{"compound": "(111)B-oriented GaAs with a clean 2×2 surface", "system": "reaction Al(CH3)3(g) → Al(CH3)2* + CH3* (dissociative adsorption) at two atoms of one trimer (bare As and bare As), 1.66 nm² surface cell", "method": "r2SCAN+rVV10", "d(Al-As) of the new bond, product [Å]": 2.52, "d(C-As) of the new bond, product [Å]": 1.96}